crystal & symmetry & case & theory & result \\
\hline
hexagonal Rh1 Ru3 & P-6m2, #187 & Co_Rh defect (site 2 of 2), x_Co = 16.7% & r2SCAN & a 2.700 Å; c 25.56 Å; average distance from the dopant site to its 12 nearest neighbors 2.622 Å; relative change in mean atomic volume -0.742 % \\
orthorhombic Ca1 Cu1 O2 & Cmcm, #63 & (001) surface plane, 3.8 Å thin film & PBEsol & ionization energy 4.64 eV \\
trigonal La3 S1 Te2 & P-3m1, #164 & - & r²SCAN+SOC & density of states within about 0.4 eV of the Fermi energy 0.628 states/eV per atom \\
rhombohedral Hf2 Ni1 Pt1 Si2 & R3m, #160 & - & PBEsol+DMFT & calculated band gap 0.82 eV \\